{"compound": "NbPt2", "space_group": "Immm", "system": "(015) surface", "method": "r²SCAN", "work function [eV]": 4.89}
{"compound": "CaAl2O4", "space_group": "Fd-3m", "method": "r²SCAN", "lattice contribution to the thermal conductivity along a at 300 K (Boltzmann transport, r2SCAN functional) [W m-1 K-1]": 7.70, "lattice thermal cond. κ_latt ∥ b (T = 300 K, r2SCAN, Boltzmann eq.) [W m-1 K-1]": 7.70, "c-axis κ_lat at 300 K from first-principles Boltzmann transport (r²SCAN) [W m-1 K-1]": 7.70, "Λ_50 at 300 K (phonon BTE, r2SCAN) [nm]": 19.5, "average LTC at 300 K excluding isotope scattering, from r2SCAN Boltzmann transport calculations [W m-1 K-1]": 7.72, "four-phonon scattering fraction for heat-carrying modes at 300 K from the Boltzmann transport equation with r2SCAN [%]": 3.0}
{"compound": "Ba7Mo4O19", "space_group": "C2/m, no. 12", "method": "r2SCANh", "remark": "without LO-TO splitting", "ω_max(Γ) [cm^-1]": 846}
{"compound": "In2AlN3", "space_group": "Cmc2_1, no. 36", "system": "gap: G0W0, wavelength: 589, thickness: 500", "method": "r2SCAN with independent particles and G0W0's gap, where absorption reaches 1 per μm", "photon energy at α = 1 × 10⁴ cm⁻¹ [eV]": 2.28}
{"compound": "KAg3Cd2", "space_group": "Cmcm, no. 63", "method": "r²SCAN", "Drude momentum relaxation time of electrons at 300 K in r2SCAN, with any spin-orbit coupling correction included [fs]": 21.7, "Ziman resistivity ρ_e-ph at T = 77 K (r²SCAN plus SOC correction, if any) [uOhm cm]": 4.12, "r2SCAN plasma energy including any spin-orbit correction [eV]": 3.49, "temperature coefficient of the phonon-limited resistivity at 300 K (r2SCAN, with any spin-orbit correction) [% per K]": 0.341, "resistivity anisotropy ρ_max/ρ_min": 3.98, "electron-phonon resistivity at 300 K along the direction of highest conductivity [uOhm cm]": 11.63}
{"compound": "CaLaCrMoO6", "space_group": "Pc, no. 7", "method": "r2SCAN+U", "magnetic moment [Bohr magnetons per atom]": 0.10}
{"compound": "CuTi4Se8", "space_group": "C2/m, no. 12", "method": "r2SCAN+rVV10", "bulk modulus B_0 [GPa]": 58}
{"compound": "Bi3In3Se8", "space_group": "R-3m, no. 166", "method": "r2SCAN+rVV10", "ΔH_f [eV/atom]": -0.46}
{"compound": "Y2AlGe3", "space_group": "Pnma, no. 62", "method": "r2SCAN with the coupling to phonons", "linear specific heat coefficient γ_el (r2SCAN, incl. any SOC correction) [mJ/(mol K²)]": 7.64}
{"compound": "Cd3MnTe4", "space_group": "Pmm2, no. 25", "method": "Boltzmann equation in r2SCAN", "Wigner coherence term as a fraction of the total lattice thermal conductivity at 300 K (r2SCAN, Boltzmann transport) [%]": 1.49, "mean phonon Γ/ω at 300 K (r2SCAN BTE) [%]": 2.00}
{"compound": "SnTaS2", "space_group": "P6_3/mmc, no. 194", "experimental value": "density 7.31 g/cm³ (density from cell, neutron powder diffraction)", "method": "r2SCAN+rVV10", "ρ_calc [g/cc]": 7.29, "E_compound − E_competing phases [meV/atom]": -19, "energy of cohesion [eV/atom]": 5.46, "Fermi-level density of states [per eV per atom]": 0.24}
{"compound": "Ca2CdAs2", "space_group": "Cmc2_1, no. 36", "method": "r²SCAN", "phonon thermal conductivity κ_ph in the direction where it is highest, from the Boltzmann equation with r2SCAN at 300 K [W m-1 K-1]": 2.50}
{"compound": "CsAsTe2", "space_group": "P21/c", "method": "DD-r2SCANH with spin-orbit coupling", "calculated band gap [eV]": 1.11}
{"compound": "Hf2TaMn3", "space_group": "P63/mmc", "method": "r²SCAN", "ΔH_f [eV/atom]": -0.13}
{"compound": "Ta3Si", "space_group": "P4_2/n, no. 86", "method": "r2SCAN, from the Fermi surface", "⟨ω_p⟩ [eV]": 1.63}
{"compound": "Al4SiO8", "space_group": "C2/m", "method": "r²SCAN", "first-step gravimetric water uptake from ice, relative to the starting solid [%]": 6.8}